Simulation summary

formula, case, method, remark, result
"gallium zinc oxide (amorphous, 2 Ga per 1 Zn)", "O atom (bonded to 2 Ga and 2 Zn at 1.92 to 2.09 Å), defect-free, quenched sample 5", HSE06 on r2SCAN geometries, such values missed their lab check; a learned potential made the glass, C_Q (e²qQ/h) of ¹⁷O -2.61 MHz
"O-doped AlN (P63mc, 6.25% of N sites substituted, 3.0×10²¹ cm⁻³)", "periodic array of neutral dopants, at the undoped r2SCAN lattice, no spin-orbit coupling", HSE06 on r2SCAN geometries, not checked against measurements, calculated undoped band-gap energy Eg0 5.584 eV
a-SiO2 with 4.1 surface OH sites per nm², "band of the antisymmetric C-H stretch of CH3 bonded to C (2 modes per cell) at the reacting site before the step O-H* + O-Ru(EtCp)* → (O)2Ru* + EtCpH (earlier: Ru(EtCp)(dmpd) binds at O-H and loses dmpd as Hdmpd; dmpd = 2,4-dimethylpentadienyl), 1.5 nm² cell", DFT-PBEsol, "one small patch, and a learned potential made the glass", average bond length for the stretching mode 1.103 Å
Nb_4 on clean Si(100)-p(2×2) with buckled dimers, "lowest form found, unreacted with the surface", r2SCAN+rVV10, this method missed its lab check; may include a change of the surface itself; an atom lies within the surface; the intact adatom is only metastable; rests on an intact structure that is metastable against reacting with the surface; the flat form isn't level, dissociation energy for loss of one atom as an isolated adatom 1.18 eV